DFT results

Formula  Symmetry  Case  Theory  Remark  Highest-frequency Γ mode without LO–TO splitting [1/cm]  experimental value
NaHSe  #11  -  DFT (PBEsol)  without LO-TO splitting  2201  -
BAl3As2P2  #6  -  GFN1-xTB (tight binding)  without LO-TO splitting  561  -
SrLa3Te4  Cmmm  -  PET-MAD-S 1.6 (machine-learned potential)  without LO-TO splitting  139  -
gray As  #166  -  PBEsol+D3(BJ)  without LO-TO splitting  229  highest zone-centre phonon 257 cm⁻¹ (A1g mode, crystalline As, Raman spectroscopy)
Ru2CoPt4Cu  #123  -  PET-OMat-S (machine-learned potential)  without LO-TO splitting  217  -
PbSrPBr  #160  -  PET-OMat-S (machine-learned potential)  without LO-TO splitting  250  -
CoCu  #166  -  MEAM (force field)  without LO-TO splitting  231  -
C6H5IN2  #2  -  rVV10  without LO-TO splitting  3142  -
Pb5SO8  P21/c  +1% biaxial strain in the (001) plane  DFT (PBEsol)  without LO-TO splitting  1058  -
SrIn2CdCl6  #146  -  PET-OMAD-S (machine-learned potential)  without LO-TO splitting  256  -
ordered Sn0.5Ge0.5  #186  -  DFT (PBEsol)  without LO-TO splitting  234  -
ordered Mg0.125Cd0.875S0.5Se0.5  #156  -  PET-OMat-S (machine-learned potential)  without LO-TO splitting  303  -